Computed values

CsRbAl$_{2}$S$_{4}$ (C2, monoclinic), -3% uniaxial strain along [010], other dimensions held / DFT-r2SCAN / lowest ω$_{opt}$(Γ) (< 0 if imaginary): 38.25 1/cm / mean electronic dielectric constant ε$_{∞}$: 3.311 / static refractive index n(0) averaged over directions: 1.819
GdIr$_{2}$Si$_{2}$ (I4/mmm, tetragonal), -1% biaxial strain in the (001) plane / DFT-r2SCAN / atomic volume: 16.3 Å^3/atom